Q: What does harmonic transition-state theory on rev-vdW-DF2 give for the reaction Rh(acac)2* → Rh(CH3C(O)CHC(CH2)O)(acac)* + H* on Rh(100) (acac: acetylacetonate) (remark: this method missed its lab check on barriers)?
A: The lg(k_fwd/s⁻¹) at 200 °C is 10.3, the lg(k_fwd/s⁻¹) at 300 °C is 10.7, the lg(k_fwd/s⁻¹) at 400 °C is 11.0 and the log10 of the backward rate constant in site⁻¹ s⁻¹ at 300 °C and unit coverages is 6.8.

Q: What does HSE06 on r2SCAN geometries give for an O atom (bonded to 1 Ga and 3 Zn; 3.34 Å from the defect) (the higher in coupling of 2 such) at interstitial H (charge -1; as a hydroxyl; nearest metals Zn at 2.4 Å, Ga at 2.4 Å, Zn at 2.4 Å, Zn at 2.6 Å and Ga at 3.2 Å) in amorphous Ga-Zn oxide (Ga:Zn = 1:1) (remark: such values missed their lab check; a learned potential made the glass; metals trap two of the electrons; includes a lasting rearrangement of the glass; the sign means little, as η is near 1)?
A: The ¹⁷O C_Q is -2.17 MHz.

Q: What does PBEsol on HSE06 geometries give for Ag incorporated on the Hf sublattice in m-hafnium oxide (charge 0, spin 1/2, about C1 symmetry, nucleus: Hf with 7 O at 2.04 to 2.25 Å, 3.48 Å from the atom with the most spin)?
A: The spin-up minus spin-down electron count in the atom's Voronoi cell is -0.001 electrons.

Task: estimate the r2SCAN result for the vacancy–F complex (V_Ge–F_O) in α-quartz germanium dioxide (charge -1, atom: O with 1 O at 1.48 Å and 1 Ge at 1.82 Å, part of the defect).
Answer: ground-state partial charge on oxygen from Bader analysis -0.58 e and defect-induced change in the Bader charge on oxygen 0.68 e